Compound & Space group & Method & Result \\
\hline
orthorhombic Sr$_{3}$Ge$_{2}$Si$_{2}$ & Immm & r²SCAN & bulk modulus 47 GPa \\
tetragonal Sc$_{2}$Ni$_{9}$Sn & P4/mmm & r²SCAN & bulk modulus 170 GPa \\
hexagonal vanadium(IV) sulfide (VS$_{2}$) & P-6m2 & r2SCAN+rVV10 & distance to the next valence band of its spin 0.74 eV \\
rhombohedral HgGeBr$_{2}$ & R3m & r2SCAN+rVV10 & electron mass (in the ab plane) 0.28 m_e; electron mass (along c) 0.66 m_e \\